Simulation summary

We ran r2SCAN+U on La2AlCrO6 (R-3, rhombohedral) and found that its net spin moment is 0.0 μB per atom.